Computed values

## adlayer of Cp on Si-terminated TaSi2(10-12), 2.04 nm² cell
rev-vdW-DF2 results
remark: not checked against measurements; the surface itself rearranges
mean formation energy per adsorbate at 5.4 per nm², against CH4(g) and H2(g): 5.99 eV

## La–Pt pair (neutral atoms, isolated), lowest electronic state found, spin-unrestricted
scalar-relativistic r²SCAN results
expectation value of the S² operator with the atoms 0.9 Å apart: 0.79
expectation value of the S² operator with the atoms 1 Å apart: 0.77
expectation value of the S² operator with the atoms 1.1 Å apart: 0.77
expectation value of the S² operator with the atoms 1.2 Å apart: 0.77
expectation value of the S² operator with the atoms 1.3 Å apart: 0.77
expectation value of the S² operator with the atoms 1.4 Å apart: 0.77

## rock-salt ScSe (Fm-3m), r2SCAN structure
PBEsol + Boltzmann transport with a constant relaxation time results
remark: the same calculation in r2SCAN missed its lab check on Hall coefficients for a constant mean free path; the lattice has imaginary phonons at 295 K in one or more functionals
ordinary Hall coefficient for ω_cτ ≪ 1 at 295 K (R_H < 0 for electrons): -2.00 ×10⁻¹⁰ m³/C

## the reaction MoHCp2* → MoCp2* + H* on Si-terminated tetragonal MoSi2(112)
RPBE//rev-vdW-DF2 results
activation energy from the adsorbed reactant: 0.31 eV

## H interstitial in amorphous In2O3, 180-atom sample no. 1
HISS results
remark: a learned potential made the glass; not checked against measurements
(+1/-1) transition level below the conduction band minimum (most stable site for each charge state, hydride only for charge -1): -1.07 eV
CTL (+1/-1) depth from the CBM, most stable site at each charge: -0.81 eV

## α-Al2O3 (R-3c), C on Al's site next to a vacancy of Al, charge +3, spin 5/2, about C1 symmetry, nucleus: Al with 6 O at 1.91 to 1.93 Å, part of the defect, 3.69 Å from the atom with the most spin
DD-PBE0 on HSE06 geometries results
remark: the isotropic part lacks core polarization
²⁷Al isotropic hyperfine coupling constant: -0.26 MHz
²⁷Al anisotropic hyperfine constant b (A∥ = a + 2b): 0.21 MHz

## bare Ru(0001) slab, reaction [C6H15O3Si]* + Ru(PhEt)(Et-chd) → [C6H15O3Si]Ru(PhEt)* + Et-chd (Ru(PhEt)(Et-chd) = (1-ethyl-1,4-cyclohexadiene)(ethylbenzene)ruthenium) at a full inhibitor layer of trimethoxy(propyl)silane (bound by Si(nPr)(OMe)3 → SiC6H15O3* + ½ H2; 1.9 per nm²), less one molecule per cell,, 1.57 nm² cell
r²SCAN+rVV10 results
remark: not checked against measurements; from a constrained structure, not a true saddle; the constraint may raise the top
ΔE‡ relative to the separated reactants: 2.07 eV
energy barrier with respect to the adsorbed state: 3.89 eV

## Ga vacancy with added 2 H near the interface of amorphous SiO2 on amorphous InGaZnO4 (model 2), 2.4 Å into the amorphous InGaZnO4 from interface 1
hybrid DFT (HSE06) results
remark: one site in one model
total spin magnetic moment (q = +3): 2 Bohr magnetons
max. Hirshfeld spin per atom (O, q = +3): 1.00 Bohr magnetons

## 2H-tungsten diselenide (P6_3/mmc, No. 194), Pt_W center
G0W0@r²SCAN + r²SCAN+rVV10 relaxation energies results
remark: spin-orbit coupling matters here, and is left out; less sure for a partly filled d or f shell; a charge may not be stable; a doubtful quasiparticle; not converged with the cell's size; not checked against measurements
charge-state transition level (2-/1-) referenced to the VBM: 1.44 eV

## Si-doped wurtzite Al0.75Sc0.25N with Si on 6.25% of cation sites and charge-compensating vacancies on 2.08% of cation sites, stress-free, one quasi-random Al32Sc12Si3N48 cell, uniform polarization reversal through the layered hexagonal structure
DFT (r2SCAN) results
remark: the same calculation in r2SCAN+rVV10 missed its lab check; real films switch at far lower fields
intrinsic coercive field from the maximum slope of the switching path, forward: 20.3 MV/cm
intrinsic coercive field from max. dE/dP along the path, backward switching: 21.6 MV/cm

## gas-phase reaction Ga(NHtBu)3 → Ga(NHtBu)2 + NHtBu
PBE0-D3(BJ) results
remark: not checked against measurements
enthalpy of bond dissociation at 298 K: 326.6 kJ/mol
molar reaction entropy Δ_rS_m at 298 K and 1 bar: 210 J/(mol K)

## gaseous ZrCl2Br, name: bromodichlorozirconium
ωB97X-D3(BJ) results
distance from central Zr to ligand Cl: 2.328 Å
zirconium–bromine distance: 2.474 Å
Br–Zr–Cl angle: 120 °
angle Cl-Zr-Cl: 120 °